Calculated properties

r2SCAN+rVV10 predicts that SnSiO3 (R-3, no. 148) has a band gap pressure coefficient of -397 meV/GPa, a calculated V(dE_g/dV) of 9.88 eV, a calculated derivative of the smallest direct gap with respect to ln V of 3.64 eV and a B of 24.9 GPa.
r2SCAN meta-GGA predicts that CsSmP4O12 (P21/c, no. 14) (remark: 4f levels left out) has a band gap pressure coefficient of 79.6 meV/GPa, a calculated V(dE_g/dV) of -4.65 eV, a calculated derivative of the smallest direct gap with respect to ln V of -4.73 eV and a B of 58.5 GPa.
r2SCAN+U gives CaCrF5 (Immm, no. 71) a band gap pressure coefficient of 16.8 meV/GPa, a calculated V(dE_g/dV) of -1.38 eV, a calculated derivative of the smallest direct gap with respect to ln V of -1.40 eV, a relative change in magnetic moment per unit volumetric strain, (dM/M)/(dV/V) of 0.05 and a B of 82.3 GPa.
r2SCAN+U gives Sr2HoMoO6 (P21/c, no. 14) (remark: 4f levels left out; 4f moments left out) a band gap pressure coefficient of -4.0 meV/GPa, a calculated V(dE_g/dV) of 0.60 eV, a calculated derivative of the smallest direct gap with respect to ln V of 0.30 eV, a relative change in magnetic moment per unit volumetric strain, (dM/M)/(dV/V) of 0.40 and a B of 150 GPa.
r2SCAN meta-GGA gives Nb3O5 (Cc, no. 9) a band gap pressure coefficient of -45.8 meV/GPa, a calculated V(dE_g/dV) of 7.55 eV, a calculated derivative of the smallest direct gap with respect to ln V of 6.14 eV, a relative change in magnetic moment per unit volumetric strain, (dM/M)/(dV/V) of 2.20 and a B of 165 GPa.
r2SCAN+rVV10 gives C12H19Cl3O2 (P21, no. 4) a band gap pressure coefficient of -66.7 meV/GPa, a calculated V(dE_g/dV) of 0.63 eV, a calculated derivative of the smallest direct gap with respect to ln V of 0.51 eV and a B of 9.5 GPa.
r2SCAN meta-GGA predicts that ZnGa2Se3S (P1, no. 1) has a band gap pressure coefficient of 76.6 meV/GPa, a calculated V(dE_g/dV) of -3.52 eV, a calculated derivative of the smallest direct gap with respect to ln V of -3.52 eV and a B of 45.9 GPa.
r2SCAN meta-GGA gives K7LiSi8 (Pa-3, no. 205) a band gap pressure coefficient of 93.7 meV/GPa, a calculated V(dE_g/dV) of -1.81 eV, a calculated derivative of the smallest direct gap with respect to ln V of -1.92 eV and a B of 19.3 GPa.